DFT results

Compound  Symmetry  System  Functional  Remark  Result
the reaction CH3CH2CH2CH3* → CH3CH2CH2CH2* + H* on Al/Ru-terminated RuAl(110)  -  -  r2SCAN+rVV10//rev-vdW-DF2  not checked against measurements; the slab's lower magnetic state isn't used  reaction energy for separately adsorbed reactants and products -0.36 eV
the second transition state in the aqueous cleavage of the Si-O bond of Si(OH)2-O in the ring Si(OH)2O(SiH2O)2 (a cluster model of strained SiO2) by two HF  -  3 further explicit waters, etchant at 1 mol/L, its parts already together, associative path; at this point: Si-O breaks and 3 H transfers  ωB97M-V/SMD//B3LYP-D4  -  WBI of the Si–O bond to the leaving group 0.38; IAO atomic charge at the Si centre 1.93 e; leaving-oxygen IAO charge -0.92 e
wurtzite GaN  P63mc  Ca on Ga's site next to Mn on Ga's site, net spin 3 μB at charge 0 and 4 μB at charge -1  HISS + one-dimensional multiphonon theory with HSE06 coupling  such values missed their lab check badly, and real capture can be far faster  direct MPE electron capture cross section at 300 K (initial charge 0) 4.9e-24 cm²
amorphous Ta<sub>2</sub>O<sub>5</sub> surface with OH at an areal density of 4.7 nm⁻²  -  adsorbed product of the step O-H* + O-AlMeCl* → (O)2AlCl* + CH4 (earlier: AlMe2Cl monomer binds at O-H and loses Me as CH4), 0.79 nm⁻² coverage  r2SCAN on r2SCAN+rVV10 geometries  one small patch, and a learned potential made the glass; the surface is metastable, as it has a lower form; the product may have lower forms  change in vacuum level on adsorption (after minus before) 0.63 eV
BiSbTe<sub>3</sub>  P2/m, no. 10  bismuth-site ruthenium, ordered structure, atoms exchanged with the bulk elements  rev-vdW-DF2 with HSE06 band edges  an unsure finite-size correction; not checked against measurements  formation energy for E<sub>F</sub> in the middle of the band gap 1.13 eV; q minimizing the formation energy E<sub>f</sub>(q) at E<sub>F</sub> = E<sub>g</sub>/2 above the VBM -1 e
zircon-type ZrSiO<sub>4</sub>  -  complex formed by silicon-site phosphorus and zirconium-site lanthanum, ground-state configuration in each charge state  DD-r2SCAN  not checked against measurements  relaxation volume ΔV<sub>rel</sub> of the -2 charge state, Fermi energy at the valence band edge 22.5 Å^3; V<sub>rel</sub> (q = -2, E<sub>F</sub> = CBM) 13.9 Å^3; sensitivity of the defect formation energy to biaxial tensile strain in the (001) plane, charge state -2, electron chemical potential at the VBM -352 meV/%; strain sensitivity of the defect formation energy under [100] uniaxial tensile stress, signed minimum over orientations (q = -2, Fermi level at VBM) -168 meV/%; max. dE_f/dε over orientations (uniaxial stress ∥ [100], tensile ε > 0, q = -2, E<sub>F</sub> = E<sub>VBM</sub>) -167 meV/%
reaction AlH(Me-amd)* → AlH* + Me-amd* on Al-terminated Ni2Al3(10-11)  -  Me-amd: N,N'-dimethylacetamidinate  r2SCAN+rVV10//rev-vdW-DF2  the same calculation in rev-vdW-DF2 missed its lab check  reaction barrier measured from the adsorbed reactant 0.80 eV
non-crystalline In-Zn oxide of metal composition In:Zn = 2:1  -  O atom (neighbours Zn at 1.97 Å (which has 4 O), In at 2.11 Å (4 O), In at 2.17 Å (6 O); 2.33 Å from the defect) at an O vacancy (charge +2; the missing O was bonded to 3 In and 1 Zn; nearest metals In at 2.1 Å, In at 2.2 Å, Zn at 2.3 Å, In at 2.7 Å and Zn at 3.2 Å), 1 eV line broadening, absolute energy scale set by the measured peak of ZnO  r2SCAN with a full core hole  such values missed their lab check; a learned potential made the glass; includes a lasting rearrangement of the glass  rising-edge energy at 0.25 Mb in the O K-edge absorption spectrum 531.01 eV; E<sub>centroid</sub> (O K-edge XAS, 528–548 eV) 537.94 eV; position of the 1st of 5 absorption peaks at the O K edge 532.6 eV; E<sub>peak</sub> (O K-edge XAS, 2nd of 5 peaks) 536.1 eV; hν at O K-edge XAS peak 3 of 5 537.7 eV; O K-edge NEXAFS peak position (4th of 5) 540.1 eV
MgZnO<sub>2</sub>  Pmc2<sub>1</sub>, no. 26  boron interstitial, ordered alloy  r2SCAN with HSE06 band edges  a lower state may be missing; such peaks were too low in GaN  luminescence band maximum for radiative capture of a hole by the defect with charge +1 0.99 eV
rutile TiO<sub>2</sub>  -  titanium-site gold, net spin moment of 1 μB for the 0 charge state and 0 μB for the -1, metastable (not ground-state) structure at 0 and -1  HSE06 hybrid DFT  one charge is never the lowest (negative U); depends on the cell's size; a lower state was found; such energies were too low in their lab check  vertical emission energy for recombination of a conduction band electron with the defect in charge state 0 0.88 eV; vertical photoionisation energy for electron release from charge state -1 3.04 eV
a-SiCN:H (21 at.% H, Si<sub>46</sub>N<sub>32</sub>C<sub>26</sub>H<sub>28</sub>)  -  reaction Si-H + HCl → Si-Cl + H2 of one molecule with one Si-H bond, minimum from a search over such bonds  r2SCAN+rVV10  barely checked against measurements; the glass is a bond-switching model; this glass's gap and easiest reactions may be those of defects; probably about 0.2 eV too low, to judge by coupled cluster on molecules  transition-state energy relative to the gas-phase molecule and pristine glass 0.75 eV
sapphire (Al<sub>2</sub>O<sub>3</sub>)  -  aluminum-site technetium, net magnetization 3 μB (q = +1), 2 μB (q = 0)  DD-r2SCAN  -  configuration coordinate displacement ΔQ for the +1/0 transition 0.94 amu^½ Å; ΔR<sub>max</sub> between charge states +1 and 0 0.08 Å